DFT results

According to DFT (r2SCAN), InAs (F-43m) with Mg on 6.25% of the In sites (1.1×10²¹ cm⁻³) (periodic array of neutral dopants, at the undoped r2SCAN+rVV10 lattice, no spin-orbit coupling) (remark: not checked against measurements) has an impurity potential seen by holes 0.26 eV from E<sub>V</sub> at a crystal momentum transfer of 0.73 Å⁻¹ (rms matrix element × V<sub>cell</sub>) of 19 eV Å³.

At the PBEsol on HSE06 geometries level, a Sn-on-Hf substitution (SnHf) in baddeleyite-type hafnia (charge +1, spin 1/2, about C1 symmetry, nucleus: O with 3 Hf at 2.03 to 2.16 Å, 2.82 Å from the atom with the most spin) shows an isotropic part of the ¹⁷O hyperfine tensor of -3.71 MHz, an anisotropic ¹⁷O hyperfine coupling constant b (A∥ = a + 2b) of -10.5 MHz, a ¹⁷O quadrupole coupling constant of -1.09 MHz and a ∫(ρ↑ − ρ↓) dV over the atom's Voronoi cell of 0.067 electrons.

At the r2SCAN molecular dynamics level, the recoil ejection of Cu from the surface of clean (110) surface of copper (kick along the outward normal to the Cu atom, which has 11 Cu-Cu bonds to the surface and lies 1.14 Å below the highest atom, 0.72 nm² cell at 0 K, one trajectory after a recoil of 5.978 eV) shows an out-of-plane kinetic energy of the copper atom at 98.04 fs of 2.35 eV, an out-of-plane kinetic energy of the copper atom at 120.01 fs of 1.56 eV, an out-of-plane kinetic energy of the copper atom at 147.49 fs of 0.94 eV, an out-of-plane kinetic energy of the copper atom at 175.93 fs of 0.66 eV and an out-of-plane kinetic energy of the copper atom at 217.78 fs of 0.49 eV.

At the BEEF-vdW on rev-vdW-DF2 geometries level, an ordered monolayer of the thiol C11H24OS (R-SH → RS* + ½ H2, R = 11-hydroxyundecyl) on bare Ru(0001) substrate (3.97 molecules per nm², 1 per cell) (remark: not checked against measurements) shows a grafting energy per molecule from the vapour onto the ungrafted surface (favourable when negative) of -2.49 eV and a surface work function prior to functionalisation of 5.23 eV.